C on O's site next to Mg on Ga's site in beta-Ga2O3 in C2/m (charge +2, spin 1/2, on the O site with 3 Ga at a mean 1.91 Å and the Ga site with 6 O at a mean 2.00 Å, about C1 symmetry, nucleus: Ga with 3 O at 1.81 to 1.86 Å and 1 C at 2.01 Å, 2.01 Å from the atom with the most spin) was studied in hybrid DFT (HSE06) (remark: the isotropic part lacks core polarization), where its ⁶⁹Ga A-tensor eigenvalue of least magnitude equals 42.5 MHz, its gallium-69 hyperfine parameter along the principal axis of second-strongest coupling equals 52.4 MHz and its largest-magnitude principal value of the ⁶⁹Ga hyperfine tensor equals 93.4 MHz.

Within hybrid DFT (HSE06), W on Ga's site in zinc-blende GaAs in F-43m (charge 0, spin 1/2, about D2d symmetry, nucleus: Ga with 4 As at 2.45 to 2.47 Å, 4.02 Å from the atom with the most spin, mean of 8 alike) (remark: the ground state is unsure; the isotropic part lacks core polarization) is found to have a ⁶⁹Ga A-tensor eigenvalue of least magnitude of 12.6 MHz, a gallium-69 hyperfine parameter along the principal axis of second-strongest coupling of 13.1 MHz and a largest-magnitude principal value of the ⁶⁹Ga hyperfine tensor of 17.0 MHz.